First-principles data

RPBE at r2SCAN's lattice predicts that the (Oᵢ + Hᵢ) complex in alpha-quartz SiO₂ (P3₂21, no. 154) (charge +1, C1 symmetry, local vibrational mode: the highest of 3, mainly a stretch of O-H) (remark: rough, as the stretch pulls hard on its neighbours) has a ν_harm of 3092 1/cm.